crystal	space group	case	functional	remark	result	experimental value
TiCoPt2Al2	Amm2	-	r2SCAN	-	density of states within about 0.4 eV of the Fermi level 0.521 states/eV per atom; spin polarisation near the Fermi level 12.87 %; largest spin moment on one atom 1.244 μB	-
CdHg2Se3	P3m1	neutral Hg vacancy (site 1 of 2), 24-atom cell	HSE06	doubtful	computed widest gap near the Fermi level 0.624 eV; net spin moment of the cell 0.500 μB; largest spin moment on one atom 0.143 μB	-
BeHgZnTe3(010) slab	Cm, #8	8.5 Å film	r2SCAN	-	ionization energy 5.4 eV	-
Mn	Fm-3m	Ni substituting for Mn, 1 in 27	PBEsol	doubtful	substitution energy 0.0 eV	-
Cd8SSe4Te3	P3m1, #156	-	PBE	-	lattice constant a 4.473 Å; lattice constant c 29.25 Å	-
Sn2Se3S	-	Al replacing Sn (Al_Sn) (next to 6 Se) in a sheet, 1 in 12	PBE	-	substitution energy -0.3 eV	-
La3YO6	Cm, #8	neutral Y antisite on the La site (Y_La) (site 2 of 3), 30-atom cell	LDA	-	computed widest gap near the Fermi level 3.777 eV; computed gap between filled and empty levels 3.777 eV	-
HfO2	P42/nmc	(100) surface, 3.6 Å film	PBE	-	ionization energy 6.2 eV	-
Ti3Co2NiSi3(110) slab	Amm2, #38	6.9 Å film	PBE	-	density of states within about 0.2 eV of the Fermi level 0.844 states/eV per atom	-
VPtSi	F-43m, #216	neutral vanadium vacancy (Vac_V), 24-atom cell	r2SCAN+rVV10	doubtful	density of states within about 0.4 eV of the Fermi level 0.492 states/eV per atom; spin polarisation near the Fermi level 70.42 %; net spin moment of the cell 2.994 μB; largest spin moment on one atom 0.710 μB	-
Heusler Ru2FeSn(110) slab	-	8.7 Å film	PBEsol	-	work function 4.7 eV	-
ZrTiGeSi3(100) slab	C2, #5	8.6 Å film	PET-MAD-S 1.6 (machine-learned potential)	-	surface energy 1.5 J/m2	-
Ge3Si3N8	R-3m, #166	C replacing N (C_N) (next to 2 Ge and 2 Si), 1 in 16	SevenNet-0+D3(BJ) (machine-learned potential)	-	substitution energy 2.7 eV	-
AlN	F-43m	neutral H interstitial, 32-atom cell	LDA	doubtful	net spin moment of the cell 0.000 μB; largest spin moment on one atom 0.000 μB	-
Nb(111) slab	Im-3m, #229	7.5 Å film	rev-vdW-DF2	doubtful: it includes the strain energy of another functional's geometry	surface energy 2.7 J/m2	Nb (Im-3m): mean surface energy 2.1 J/m² (high temperature, near melting point)
monoclinic ZnWO4(001) slab	-	9.9 Å film	optB88-vdW	-	electron affinity 5.2 eV	-